Calculated properties

1. Al4AsSb3 in No. 38: PET-OMat-S (machine-learned potential) (remark: without LO-TO splitting) highest-frequency Γ mode without LO–TO splitting 339 cm⁻¹
2. KAgO2 in No. 12: r²SCAN lowest optical-branch frequency at the BZ center (negative for an imaginary mode) 106.0 cm⁻¹
3. Mg3Zn4O7 in R3m: PBEsol V/N 11.8 Å³ per atom
4. Ga4Te3Se in No. 6: HSE06+D3(BJ) (remark: without LO-TO splitting) highest-frequency Γ mode without LO–TO splitting 301 cm⁻¹
5. CrSnO2 in P63/mmc: PBEsol+SOC largest atomic spin magnetic moment 2.834 μB, maximum absolute local orbital moment 0.036 μB
6. Ba3SrMg2P4 in No. 8: r²SCAN orientationally averaged electronic relative permittivity ε_r,∞ 7.335, long-wavelength index of refraction (isotropic average) 2.708
7. HfTiAu2 in No. 99, -0.75% biaxial strain in the (001) plane: r2SCAN+D3(BJ)-ATM DOS near E_F (about ±0.2 eV) 0.483 states/eV per atom, mean Fermi velocity ⟨v_F⟩ 4.652 10⁵ m/s, ΔE vs. the undeformed cell 1.233 meV per atom, ⟨σ_∥⟩ (tension positive) -1.505 GPa
8. CsRbK2Au2Sb2 in No. 6, -0.5% biaxial strain in the (001) plane: PBEsol lowest optical-branch frequency at the BZ center (negative for an imaginary mode) 27.79 cm⁻¹
9. WAl2 in No. 63: LAK V/N 15.3 Å³ per atom
10. MgHg4Se3Te2 in No. 160: AM05 formation energy -0.41 eV per atom
11. TaNb2Si3C6 in No. 156: PET-MAD-S 1.6 (machine-learned potential) lowest optical-branch frequency at the BZ center (negative for an imaginary mode) 64.43 cm⁻¹
12. AgCuAl2 in No. 160: HSE06 (remark: doubtful) mean Fermi velocity ⟨v_F⟩ 8.449 10⁵ m/s